Simulation summary

## bare Ru(10-10), reaction Ru(EtCp)2 → C14H17Ru* + H* (by C-H scission; Ru(EtCp)2 = bis(ethylcyclopentadienyl)ruthenium) at a full inhibitor layer of aniline (bound by aniline → C6H6N* + ½ H2; 3.3 per nm²), less one molecule per cell,, 0.92 nm² cell, gas at 10 Pa
transition-state theory on optB88-vdW//r2SCAN+rVV10 results
remark: not checked against measurements; crowded by its periodic images; its electronic state is in doubt; r2SCAN+rVV10's magnetism here may be an artefact; with estimated vibrations
Arrhenius activation energy of the reaction from the adsorbed state (250 °C): 0.34 eV
log10 of the rate constant of the reaction from the adsorbed state in s⁻¹ (250 °C): 10.3

## hydroxylated hexagonal La₂O₃(0001) (10.0 OH/nm²), reaction [C6H6N]* + MoO2Cl2 → Cl* + [C6H6N]MoO2Cl at a full inhibitor layer of aniline (bound by aniline + OH* → C6H6N* + H2O; 3.3 per nm²), 1.20 nm² slab cell, gas phase at 10 Pa
transition-state theory on rev-vdW-DF2//r2SCAN+rVV10 results
remark: not checked against measurements; from a constrained structure, not a true saddle; the constraint may raise the top; the slab has a lower form; the surface has many forms, and lower ones may exist; with estimated vibrations
Arrhenius activation energy of the reaction from the adsorbed state (400 °C): 0.55 eV
log10 of the rate constant of the reaction from the adsorbed state in s⁻¹ (400 °C): 7.2
log10 of the reaction probability per collision (400 °C): -5.5